Calculated properties

[B3LYP-D4/C-PCM] second intermediate along the reaction coordinate for Ta–O cleavage by HF2⁻ in water (Ta2O5 modeled as a TaO(OH)2-OTaO(OH)2 cluster), 4 further explicit waters, etchant at 1 mol/L, a path on which the metal first binds the new group; at this point: with the bond whole and a new group other than water on the metal: Ta-O distance (bond to the leaving group) = 1.884 Å